Simulation summary

* gaseous Mo(CO)(PMe3), name: carbonyl(trimethylphosphine)molybdenum: PBE0-D3(BJ)//ωB97X-D3(BJ) (remark: not checked against measurements; a ground state's spin is unsure) adiabatic electron affinity 0.55 eV, anion vertical detachment energy 0.59 eV
* gaseous SiH3(Me-amd), name: (N,N'-dimethylacetamidinato)silane: B2GP-PLYP-D3(BJ)//ωB97X-D3(BJ) (remark: not checked against measurements; the ion is at best metastable; a dipole-bound anion wouldn't show in this basis) adiabatic electron affinity -0.80 eV
* gaseous Hf(SiMe3)(OMe)3, name: trimethoxo(trimethylsilyl)hafnium: ωB97M-V//ωB97X-D3(BJ) (remark: not checked against measurements; the ion is at best metastable; a dipole-bound anion wouldn't show in this basis) adiabatic electron affinity -0.38 eV
* gaseous Nb(NH2)3, name: triamidoniobium: CCSD(T)//ωB97X-D3(BJ) (remark: not checked against measurements; a ground state's spin is unsure) adiabatic electron affinity 0.22 eV, anion vertical detachment energy 0.79 eV
* gaseous CuCp(CO), name: carbonyl(cyclopentadienyl)copper: B2GP-PLYP-D3(BJ)//ωB97X-D3(BJ) (remark: not checked against measurements; the ion is at best metastable) adiabatic electron affinity -0.35 eV, anion vertical detachment energy 0.66 eV
* gaseous SiH3(iPr-amd), name: (N,N'-diisopropylacetamidinato)silane: ωB97M-V//ωB97X-D3(BJ) (remark: not checked against measurements; the ion is at best metastable; a dipole-bound anion wouldn't show in this basis) adiabatic electron affinity -0.74 eV
* gaseous SeO2Cl2, name: dichlorodioxoselenium: r2SCAN-D4//ωB97X-D3(BJ) (remark: this method's mean absolute error is over its lab check's limit) adiabatic electron affinity 3.78 eV
* gaseous RhBr4, name: rhodium tetrabromide: B2GP-PLYP-D3(BJ)//ωB97X-D3(BJ) (remark: not checked against measurements; a ground state's spin is unsure) adiabatic electron affinity 4.11 eV, anion vertical detachment energy 4.59 eV